Computed values

B₂Al₂PSb₂As (C2, #5) by DFT (r2SCAN) → ΔEf 0.0 eV atom⁻¹
In₃BP₃Sb (P3m1, #156) by RPA@r2SCAN → ΔEf 0.1 eV atom⁻¹
Mg₂ZnO₃ (P2₁/m, #11) by SevenNet-l3i5 (machine-learned potential) → V/N 10 Å3/atom
Ba₃MoO₆ (C2/m, #12) by hybrid DFT (HSE06) → computed lowest direct bandgap 3.786 eV
PtPdNi₄ (F-43m, #216) by r2SCAN+rVV10 → density of states within about 0.4 eV of the Fermi energy 1.336 states/eV per atom, spin polarization around the Fermi energy -75.34 %, largest local magnetic moment (spin contribution) 0.792 μB
ScB3N4 (P-4m2), on the lattice of AlB3N4 by hybrid DFT (HSE06) (remark: without LO-TO splitting) → maximum zone-center phonon frequency (no LO-TO splitting) 1215 1/cm
Fe₆AlGaSi₄ (I4/mmm, #139), +3% uniaxial strain along [001] by hybrid DFT (HSE06) → computed electronic band gap 0.0 eV
Mg₅TiAl₂ (C222, #21) by DFT (PBEsol) → mixing energy relative to Ti₃Al and Mg₃Al in the I4/mmm structure 72.59 meV per atom, νH 0.319, longitudinal wave speed cL in a polycrystal 5.927 km/s, polycrystalline shear wave velocity 3.057 km/s, Debye temperature (elastic) 378.6 K
BeZnSeTe (R3m, #160), +4.5% uniaxial strain along [1-100], other dimensions held by DFT (PBEsol) (remark: without LO-TO splitting) → maximum zone-center phonon frequency (no LO-TO splitting) 502 1/cm
Be₂Si₂P₃Sb (C2, #5) by WC (remark: doubtful: it includes the strain energy of another functional's geometry) → ΔEf -0.2 eV atom⁻¹
HfAgNiAl (P63mc), on the lattice of HfPdNiAl by WC → density of states within about 0.2 eV of the Fermi energy 0.593 states/eV per atom
Rh₃Al₂In (P4/mmm, #123) by r2SCAN+D3(BJ) → ΔEf -1.0 eV atom⁻¹
LiPdAu₆ (I4/mmm, #139) by PET-OMat-S (machine-learned potential) (remark: without LO-TO splitting) → maximum zone-center phonon frequency (no LO-TO splitting) 323 1/cm
VTaCSe₂ (P3m1, #156), +0.75% biaxial strain in the (11-20) plane by r2SCAN+D3(BJ) → lattice constant a 3.241 angstrom, unit cell dimension c 8.937 angstrom, ρ 8.246 g/cm3, average nearest-neighbor distance 2.311 angstrom, min. Se–1NN distance 2.502 angstrom, largest Se–ligand distance in the first coordination shell 2.600 angstrom
Cu₂ZnSnSe₂S₂ (Pmn2₁, #31) by DFT (r2SCAN) → Se–neighbour distance averaged over the 4 closest atoms 2.468 angstrom
TiV₅C₃ (R3, #146) by DFT (PBEsol) (remark: without LO-TO splitting) → maximum zone-center phonon frequency (no LO-TO splitting) 717 1/cm
Zr₂Zn₃Ge (Pmm2, #25) by HSE12s → V/N 17 Å3/atom
vacancy-ordered double perovskite Rb₂TiCl₆ by DFT (r2SCAN) → minimum optical phonon frequency ω_min at the Γ point (imaginary modes negative) 42.28 1/cm, average ε∞ 3.107, isotropically averaged refractive index n(λ → ∞) 1.763, birefringence (ne − no) 0.000
Hg₂Mn₂S₃Te (Pm, #6) by DFT (LDA) → net magnetic moment μ 0.1 μB per atom
TiMoPtAl₃ (Amm2, #38) by DFT (PBEsol) (remark: without LO-TO splitting) → maximum zone-center phonon frequency (no LO-TO splitting) 371 1/cm
TiWS₂Te₂ (P-6m2, #187), +2% uniaxial strain along [11-20] by rVV10 (remark: doubtful: the cells may be in different spin or electronic states, so their differences needn't come from the stated change) → net magnetic moment μ 0.0 μB per atom
SrTaO₃ (P4/mbm, #127) by MACE-MPA-0 (machine-learned potential) → elastic constant C44 48.48 GPa, νH 0.325, longitudinal wave speed cL in a polycrystal 5.749 km/s, polycrystalline shear wave velocity 2.927 km/s, Debye temperature (elastic) 411.5 K
Cs3TaSe2Po2 (Fmm2) by mTASK → computed lowest direct bandgap 2.756 eV
ordered SrSe₁.₅S₁.₅ (P1, #1) by r2SCAN+D3(BJ)-ATM (remark: doubtful: it includes the strain energy of another functional's geometry) → mixing energy relative to SrSe₃ and SrS₃ in the Pc structure 0.653 meV per atom
YSc₅WO₁₂ (P1, #1), -1% biaxial strain in the (001) plane by DFT (PBEsol) → E_strain 2.137 meV per atom, mean in-plane stress σ∥ (positive = tensile) -2.998 GPa
W (Pm-3n, #223), +1.5% biaxial strain in the (001) plane by spline MEAM (force field) → minimum optical phonon frequency ω_min at the Γ point (imaginary modes negative) 56.66 1/cm
Zr2HfGa5 (I4mm) by DFT (PBEsol) → density of states within about 0.2 eV of the Fermi energy 0.444 states/eV per atom
CsH₂P (Cm, #8) by DFT (PBEsol) → hole effective mass (harmonic mean over directions) 0.567 mₑ, GH 9.14 GPa, isotropic Young's modulus in the Voigt–Reuss–Hill (VRH) scheme 22.35 GPa, νH 0.223, longitudinal wave speed cL in a polycrystal 2.781 km/s
YRhAu₂ (I4/mmm, #139) by DFT (LDA) (remark: doubtful: it includes the strain energy of another functional's geometry) → ΔEf -0.7 eV atom⁻¹
ordered Sn₀.₂₅Ge₁.₇₅C (P3m1, #156), -0.5% uniaxial strain along [11-20] by GFN1-xTB (tight binding) → density of states within about 0.4 eV of the Fermi energy 0.145 states/eV per atom, E_strain 0.180 meV per atom, σ_uniaxial (tensile > 0) -0.646 GPa
MoPt₂Ag (P4/mmm, #123) by OFR2 → V/N 15 Å3/atom
LiAgS (Cmme, #67) by DFT (r2SCAN) → electron effective mass m* 0.47 mₑ